Calculated properties

The etch step (*N)2(*NH)SnF + H2O(g) → (*N)2SnF(OH)···*NH2 (H2O adding across the Sn-N back bond (to *NH); Sn in place of the reacting Si atom) on (0001)-oriented β-Si$_{3}$N$_{4}$ covered by NH$_{2}$ and NH species at respective areal densities of 6.0 and 6.0 per nm² (A$_{cell}$ = 1.50 nm²) was studied in rev-vdW-DF2//r2SCAN+rVV10 (remark: r2SCAN+rVV10 missed its lab check on barriers), where its E$_{act}$ (adsorbed reactants → TS) equals 0.57 eV, its TS energy relative to isolated reactants equals 0.14 eV, its reverse barrier height equals 0.92 eV and its effective barrier (largest energy rise from an earlier to a later state along the pathway) equals 0.57 eV.
Within optB88-vdW//r2SCAN+rVV10, the reaction AsH3 → AsH2* + H* on bare Si(100) in the p(2×2) buckled-dimer reconstruction (in-plane cell area 1.18 nm²) (remark: r2SCAN+rVV10 missed its lab check on barriers; a lower path may exist) is found to have a surface reaction barrier starting from the adsorbed state of 0.27 eV and an E$_{TS}$ relative to the separated reactants of -0.60 eV.
The reaction EtSH → SEt* + H* (by S-H scission; EtSH = ethanethiol) on amorphous HfO$_{2}$ surface bearing 6.7 OH groups per nm² (in-plane cell area 1.19 nm²) was studied in HSE06-D3(BJ)//r2SCAN+rVV10 (remark: r2SCAN+rVV10 missed its lab check on barriers; one patch of a glass that a learned potential made; other bonds change too), where its surface reaction barrier starting from the adsorbed state equals 0.42 eV and its E$_{TS}$ relative to the separated reactants equals -0.64 eV.
Within r2SCAN+rVV10, the reaction Zr(NMe2)4 → C8H23N4Zr* + H* (by C-H scission, on the surface's metal atoms; Zr(NMe2)4 = tetrakis(dimethylamido)zirconium) on clean TiN(100) (in-plane cell area 1.16 nm²) (remark: this method missed its lab check on barriers; crowded by its periodic images) is found to have a surface reaction barrier starting from the adsorbed state of 0.89 eV and an E$_{TS}$ relative to the separated reactants of -2.29 eV.
Within r2SCAN+rVV10, the etch step (*Ge)Ge(OH)3 + H2O(g) → *GeH + Ge(OH)4(g) (H2O breaking the last Ge-Ge back bond; once the site has reacted with 2 H2O) on Si$_{0.5}$Ge$_{0.5}$(100)-(2×1) slab with every dimer atom bonded to a single H (1.22 nm² slab cell) (remark: this method missed its lab check on barriers; one random arrangement of the alloy) is found to have an E(TS) − E(adsorbed state) of 1.63 eV, a transition state energy with respect to the separated reactants of 1.14 eV and an E$_{a}$,rev (from the adsorbed products) of 1.41 eV.
The reaction RuO4 → RuO4* (between the inhibitors) at a full inhibitor layer of benzotriazole (bound by benzotriazole → C6H4N3* + ½ H2; 4.7 per nm²), less one molecule per cell, on bare Cu(111) slab (in-plane cell area 1.48 nm²) was studied in rev-vdW-DF2//r2SCAN+rVV10 (remark: not checked against measurements; the adsorbed precursor is ionized, so this holds only at about one per cell; the inhibitors move aside, over an unknown barrier; the top may be a constrained point on the way into the layer), where its surface reaction barrier starting from the adsorbed state equals 0.29 eV.
Within HSE06-D3(BJ)//r2SCAN+rVV10, the reaction As (second layer) + Ge (top layer) → As (top layer) + Ge (second layer) (direct exchange between the top two layers; the two bonded atoms swap places directly, with no adatom or vacancy to help) on clean Ge(001)-(2×1) surface (in-plane supercell area 2.56 nm²) (remark: not checked against measurements; its electronic state is in doubt) is found to have an activation energy of 1.42 eV and an activation energy of the reverse reaction of 1.90 eV.
The reaction iPrOH → OiPr* + H* (by O-H scission; iPrOH = isopropanol) on bare Mo(110) (1.12 nm² cell) was studied in r2SCAN+rVV10 (remark: this method missed its lab check on barriers), where its surface reaction barrier starting from the adsorbed state equals 0.30 eV and its E$_{TS}$ relative to the separated reactants equals -0.91 eV.
The reaction H2(g) + Cl* → H* + HCl(g) (exchange with a surface group; the two bonds swap partners) at a surface Ge atom on Cl-covered Ge(111) (in-plane supercell area 1.25 nm²) was studied in HSE06-D3(BJ)//r2SCAN+rVV10 (remark: not checked against measurements), where its barrier height referenced to the adsorbed state equals 2.10 eV, its E$_{TS}$ relative to separated reactants equals 2.05 eV and its activation energy of the reverse reaction starting from the adsorbed products equals 1.78 eV.
The reaction O-HfI3* + H2S → O-HfI2(SH)* + HI (co-reactant's ligand exchange; following O-H* + HfI4 → O-HfI3* + HI; the grafted Hf is bonded to one O and one OH of the surface) on α-cristobalite SiO2(101) with 4.9 single silanols per nm² (1.63 nm² cell) was studied in RPBE//r2SCAN+rVV10 (remark: r2SCAN+rVV10 missed its lab check on barriers), where its barrier height referenced to the adsorbed state equals 0.98 eV, its E$_{TS}$ relative to separated reactants equals 0.79 eV, its activation energy of the reverse reaction starting from the adsorbed products equals 0.21 eV and its energetic span of the reaction path, desorption included (largest rise from any state to a later one) equals 0.98 eV.
Within ωB97M-V//r2SCAN+rVV10 with a CCSD(T) cluster correction, the reaction H2(g) + Cl* → H* + HCl(g) (exchange with a surface group; the two bonds swap partners) at a surface Si atom on 4H-SiC(11-20) that is otherwise covered with H (neighbouring C capped by H, 1.07 nm² simulation cell) (remark: not checked against measurements) is found to have a barrier height referenced to the adsorbed state of 2.51 eV, an E$_{TS}$ relative to separated reactants of 2.44 eV and an activation energy of the reverse reaction starting from the adsorbed products of 1.63 eV.
Within RPBE//r2SCAN+rVV10, the ligand transfer F* + BCl3 → Cl* + BFCl2, which hands Cl to a top Zr atom (originally bonded to 6 F; already with 2 Cl in place of as many F) on β-ZrF4(100) (1.54 nm² cell) (remark: r2SCAN+rVV10 missed its lab check on barriers) is found to have an E(TS) − E(adsorbed state) of 0.90 eV, a transition state energy with respect to the separated reactants of 1.41 eV and a barrier for the reverse step, starting from an intermediate of -0.10 eV.
Within ωB97M-V//r2SCAN+rVV10, the reaction O-H* + HfI4 → O-HfI3* + HI on amorphous TiO2 with 4.1 OH per nm² (1.46 nm² cell) (remark: r2SCAN+rVV10 missed its lab check on barriers; one patch of a glass that a learned potential made) is found to have a surface reaction barrier starting from the adsorbed state of 0.77 eV and an E$_{TS}$ relative to the separated reactants of -1.67 eV.
Within r2SCAN+rVV10, the reaction Si-N + H2O → Si-OH + H-N of one molecule with one Si-N bond in vitreous Hf$_{2}$Si$_{2}$O$_{5}$N$_{2}$ (site-averaged over 3 representative bonds) (remark: barely checked against measurements; a learned potential made the glass; probably about 0.2 eV too low, to judge by coupled cluster on molecules; the search is unsure in glasses with a metal; many such bonds gave no path; at some sites the attacked bond doesn't fully break; includes the molecule's move from another atom, where it may react more easily; at some sites a higher saddle may lie on the way) is found to have an activation energy relative to the molecule's lowest-energy state next to the bond of 2.71 eV.
Within HSE06-D3(BJ)//r2SCAN+rVV10, the ligand transfer F* + Hacac → acac* + HF, which hands acac to a top Al atom (originally bonded to 2 O and 2 F) on a-Al$_{2}$O$_{3}$ with 7.2 F/nm² (1.11 nm² slab cell) (remark: r2SCAN+rVV10 missed its lab check on barriers; a higher saddle may lie on the way; one patch of a glass that a learned potential made; the barrier may be largely the molecule's release from another site; the surface is metastable, as it has a lower form) is found to have an E(TS) − E(adsorbed state) of 1.34 eV, a transition state energy with respect to the separated reactants of -0.37 eV and an E$_{a}$,rev (from the adsorbed products) of 0.08 eV.
The reaction ethanedithiol → C2H5S2* + H* (by C-H scission; ethanedithiol = 1,2-ethanedithiol) on bare Ru(0001) slab (in-plane cell area 1.01 nm²) was studied in RPBE//r2SCAN+rVV10 (remark: r2SCAN+rVV10 missed its lab check on barriers), where its surface reaction barrier starting from the adsorbed state equals 0.67 eV and its E$_{TS}$ relative to the separated reactants equals -0.36 eV.
Within RPBE//r2SCAN+rVV10, the etch step *IrF + *F → IrF2(g) (the Ir is an adatom, and takes F from the terrace) on Ir(111) with 1.0 F per nm² on its terrace (1.02 nm² cell) (remark: not checked against measurements; a structure isn't fully relaxed) is found to have an activation energy of 0.45 eV and an E$_{a}$,rev (from the adsorbed products) of 0.26 eV.
The reaction MoOF4 → MoOF3* + F* on bare W(110) slab (in-plane cell area 1.13 nm²) was studied in RPBE//r2SCAN+rVV10 (remark: r2SCAN+rVV10 missed its lab check on barriers; a lower path may exist; other bonds change too; the adsorbed molecule has a nearly broken bond), where its surface reaction barrier starting from the adsorbed state equals 0.08 eV.
Within ωB97M-V//r2SCAN+rVV10, the reaction In(CH3)3(g) → In(CH3)2* + CH3* (dissociative adsorption; In(CH3)2 goes to the P atom and CH3 to the In atom) at the two atoms of one dimer (bare In and bare P) on clean InP(001)-2×4 with mixed dimers (2.77 nm² cell) (remark: r2SCAN+rVV10 missed its lab check on barriers) is found to have a barrier height referenced to the adsorbed state of 0.31 eV, an E$_{TS}$ relative to separated reactants of -0.61 eV and an activation energy of the reverse reaction of 0.77 eV.